Computed values

r²SCAN+rVV10 gives GaTeI (space group Pnnm) a V/N of 35 Å3/atom.

r²SCAN+rVV10 predicts that AgBi2Te4 (space group #164) has a shear modulus of elasticity of 14 GPa and a Young's modulus E of 36 GPa.

the study of doping limits (r²SCAN, against HSE06's band edges) predicts that KAgCuSbS4 (space group I-4) has a depth of the n-type pinning level below the bottom of the conduction band of 0.81 eV.

DFT (r2SCAN) predicts that the (0001) surface plane of Gd2V2O2Se3 (space group #166) (remark: perhaps lowered by a distortion) has a surface energy γ of 1.3 J m⁻².